Computed values

formula, case, theory, remark, Gibbs energy of the reactant complex relative to the separated reactants (25 °C) [kJ/mol], "Gibbs energy of the first transition state relative to the separated reactants (Ti-F forms, 25 °C) [kJ/mol]", "Gibbs energy of the intermediate relative to the separated reactants (with the bond whole and a new group other than water on the metal, 25 °C) [kJ/mol]", "Gibbs energy of the second transition state relative to the separated reactants (Ti-N breaks, 25 °C) [kJ/mol]", Gibbs energy of the product complex relative to the separated reactants (25 °C) [kJ/mol]
the aqueous cleavage of the Ti-N bond of Ti(OH)3-NHTi(OH)3 (a cluster model of the oxidised surface of a nitride of Ti) by F⁻, "3 further explicit waters, etchant at 1 mol/L, a path on which the metal first binds the new group", ωB97M-V/SMD//B3LYP-D4, "this method missed its lab check; includes the metal's uptake of water; the metal may hold too few waters; forms with a further bridge, which can be much lower, were left out", -11.3, -9.1, -41.8, -22.1, -74.6